Calculated properties

crystal & case & method & remark & result \\
\hline
amorphous InGaZnO$_{4}$ with a low mass density of 5.24 g cm⁻³ & O atom (bonded to 2 Ga and 1 Zn; 2.59 Å from the defect) at an O vacancy holding one H (charge -1; as H on metal; the missing O was bonded to 2 Ga and 1 Zn; nearest metals Ga at 1.7 Å, Ga at 1.8 Å, Zn at 3.1 Å, Zn at 3.3 Å and In at 3.4 Å) & HSE06 on r2SCAN geometries & such values missed their lab check; a learned potential made the glass; metals trap two of the electrons, and in HSE06 such forms are almost never as stable as charge +1 & quadrupole coupling C_Q of ¹⁷O 4.97 MHz \\
amorphous indium gallium zinc oxide with an atomic ratio of In:Ga:Zn = 3:1:1 & O atom (bonded to 2 In and 1 Ga; 2.74 Å from the defect) at an O vacancy holding one H (charge +1; as H on metal; the missing O was bonded to 3 In and 1 Ga; nearest metals Ga at 2.0 Å, In at 2.3 Å, In at 2.4 Å, In at 2.5 Å and In at 2.9 Å) & DFT-r2SCAN & such values missed their lab check; a learned potential made the glass & quadrupole coupling C_Q of ¹⁷O 3.79 MHz; field-gradient asymmetry η 0.24 \\